Simulation summary

crystal & symmetry & functional & result \\
\hline
Sr₂AsCl & No. 166 & PET-OMat-S (machine-learned potential) & incompressibility 27 GPa \\
Bi₃SbSe₃Te₃ & No. 160 & r²SCAN+rVV10 & conduction-band effective mass 0.18 m_e \\
ordered In₀.₂₅Al₀.₇₅Sb & No. 121 & mBEEF & formation energy from the elements -0.26 eV per atom \\
PbBi₂SnO₆ & No. 146 & MACE-MPA-0 (machine-learned potential) & formation energy from the elements -1.42 eV per atom \\